First-principles data

At the PET-OMAD-S+D3(BJ) (machine-learned potential) level, Cs12Bi3Sb [Pm-3m] (remark: doubtful: the cell and its end members may not have kept one structure) shows an energy of mixing from Cs3Sb and Cs3Bi in the Fm-3m structure of 0.524 meV/atom.
At the LAK level, BiCs12Sb3 [No. 221] (remark: doubtful: the cell and its end members may not have kept one structure) shows an energy of mixing from Cs3Sb and Cs3Bi in the Fm-3m structure of 0.813 meV/atom.